AlCd3CuTe5 [P1]
functional: r2SCAN+rVV10
mass per unit volume: 5.65 g/cc
energy above the convex hull of competing phases: 8 meV per atom
E_coh per atom: 2.90 eV per atom

Re2AgB3 [P-3m1], no spin
functional: r2SCAN+rVV10
mass per unit volume: 13.06 g/cc
E_coh per atom: 6.65 eV per atom
N(E_F): 0.30 per eV per atom

MoTiGdO6 [P2_1/m]
functional: r2SCAN+U
bulk modulus: 179 GPa

tricalcium diantimonide [Pnma]
functional: r2SCAN
mass per unit volume: 3.74 g/cc
energy above the convex hull of competing phases: -1 meV per atom
E_coh per atom: 3.49 eV per atom